Calculated properties

[EAM (force field)] Ti4CoCu (P4/mmm), ε_biax = +1% in the (110) plane (remark: doubtful: it relaxed to a cell whose proportions differ from the given one's by over 8%): total energy per atom referenced to zero strain = 1.983 meV atom⁻¹, average in-plane stress (tensile positive) = 1.996 GPa
[HSE] LaPdSi2 (Cmcm), ε_biax = +2.25% in the (001) plane: total energy per atom referenced to zero strain = 9.885 meV atom⁻¹, average in-plane stress (tensile positive) = 3.540 GPa
[PET-OMAD-S+D3(BJ) (machine-learned potential)] C16H4Cl4N4 (P-1), ε_biax = -0.5% in the (010) plane (remark: doubtful: it relaxed to a cell whose proportions differ from the given one's by over 8%): total energy per atom referenced to zero strain = 0.024 meV atom⁻¹, average in-plane stress (tensile positive) = -0.028 GPa
[MACE-MPA-0 (machine-learned potential)] B2 TiRu (Pm-3m), under uniaxial strain of +1.5% in the [111] direction: total energy per atom referenced to zero strain = 2.137 meV atom⁻¹, uniaxial tensile stress (negative in compression) = 3.084 GPa
[MEAM (force field)] VPd7 (I4/mmm), ε_biax = +2% in the (110) plane: total energy per atom referenced to zero strain = 10.29 meV atom⁻¹, average in-plane stress (tensile positive) = 5.572 GPa
[rigid-ion Morse (force field)] pyrochlore scandium disilicate, +6.75% shear deformation between [001] and [110]: total energy per atom referenced to zero strain = 3.509 meV atom⁻¹, shear stress = 2.134 GPa
[GFN1-xTB (tight binding)] Ga4AlInN6 (Cmmm), -1.6% uniaxial strain along [001]: total energy per atom referenced to zero strain = 1.980 meV atom⁻¹, uniaxial tensile stress (negative in compression) = -3.540 GPa
[r²SCAN] KLiNb2S6 (R3), +3% equibiaxial strain in (10-10), other strain components zero: total energy per atom referenced to zero strain = 7.460 meV atom⁻¹, average in-plane stress (tensile positive) = 1.508 GPa